sodium gallium hydride [I4̄2m, no. 121] was studied in r2SCAN, where its net magnetic moment equals 0.00 μB per atom.

CsCdAuS₂ [Cmme, no. 67] was studied in HSE06, where its calculated least direct gap equals 3.32 eV.

LiErS₂ [P6₃/mmc, no. 194] was studied in HSE06 (remark: 4f levels left out), where its calculated band gap equals 2.60 eV.

Within HSE06, AuGaTe₂ [I4̄2d, no. 122] is found to have a calculated least direct gap of 0.28 eV.